Computed values

Compound; Symmetry; Method; Result; experiment
Ba2SrCaTa2O9; P-3m1; DFT (PBEsol); bulk modulus B_0 135 GPa; -
TiNbIn2; P4/mmm; PET-OMAD-S (machine-learned potential); "polycrystalline shear modulus in the Voigt-Reuss-Hill approximation 54.53 GPa; isotropic Young's modulus in the Voigt–Reuss–Hill (VRH) scheme 141.6 GPa; c11 145.0 GPa; c12 110.7 GPa; c13 89.87 GPa; c33 180.0 GPa"; -
rock salt ZnO; Fm-3m; HSE06+BSE; n(589 nm) with excitonic effects 2.241; ZnO (P63mc): refractive index = 2.01 (at 633 nm)
SO3; P21/c; r2SCAN+D3(BJ); "shortest O–neighbor distance in the first coordination shell 1.407 angstrom; d_max from O to its first coordination shell 1.631 angstrom"; -